Simulation summary

B2GP-PLYP-D3(BJ)//ωB97X-D3(BJ) predicts that the gas-phase dissociative electron attachment e⁻ + Nb(NtBu)H2 → NbH2 + NtBu⁻ (remark: not checked against measurements) has a minimum energy thermochemically required for the reaction at 0 K of 5.80 eV.

r2SCAN-D4//ωB97X-D3(BJ) predicts that the dissociative attachment process e + CCl₃O → Cl + COCl₂⁻ in the gas phase (parent molecule: trichloromethoxy radical) (remark: not checked against measurements) has a minimum energy thermochemically required for the reaction at 0 K of -1.89 eV.

PBE0-D3(BJ)//ωB97X-D3(BJ) predicts that dissociative electron ionisation of an isolated TeOF₂ molecule into TeF₂⁺, atomic oxygen and 2 outgoing electrons (remark: not checked against measurements) has a minimum energy thermochemically required for the reaction at 0 K of 13.45 eV.

PBE0-D3(BJ)//ωB97X-D3(BJ) predicts that the gas-phase dissociative electron attachment e⁻ + WO(OMe)2 → W(OMe)2 + O⁻ (remark: not checked against measurements; a ground state's spin is unsure) has a minimum energy thermochemically required for the reaction at 0 K of 5.96 eV.

PBE0-D3(BJ)//ωB97X-D3(BJ) gives Cl⁺ fragment ion production via e⁻ + GaCl₂(NH₂) → GaCl(NH₂) + Cl⁺ + 2e⁻ in the gas phase (remark: not checked against measurements) a minimum energy thermochemically required for the reaction at 0 K of 17.26 eV.

ωB97M-V//ωB97X-D3(BJ) predicts that the dissociative attachment process e + SnHBr₂ → H + SnBr₂⁻ in the gas phase (remark: not checked against measurements) has a minimum energy thermochemically required for the reaction at 0 K of -0.62 eV.

ωB97M-V//ωB97X-D3(BJ) predicts that the reaction C₂F₅CH=CH₂(g) + e⁻ → CF₃CF₂CHCH(g) + H⁻(g) (parent molecule: 3,3,4,4,4-pentafluoro-1-butene) (remark: not checked against measurements) has a minimum energy thermochemically required for the reaction at 0 K of 4.04 eV.

B2GP-PLYP-D3(BJ)//ωB97X-D3(BJ) predicts that ion-pair production in the gas phase (e + RuO(OH)₂ → Ru(OH)₂⁺ + O⁻ + e) (remark: not checked against measurements; a ground state's spin is unsure) has a minimum energy thermochemically required for the reaction at 0 K of 12.16 eV.